Computed values

Calculations on vanadium incorporated on the Si sublattice in 4H-carborundum (4H, Si(k) site, q = +1, free-carrier scattering neglected, directionally averaged) with r²SCAN + T-matrix and Boltzmann transport (remark: this method missed its lab check on dopants that give free carriers; the defect's scattering is probably a little low) yield a threshold defect concentration (lowering the lattice thermal conductivity at 300 K by 10%) of 8.9e+18 cm⁻³ and a threshold defect concentration (lowering the lattice thermal conductivity at 300 K by 50%) of 1.7e+20 cm⁻³.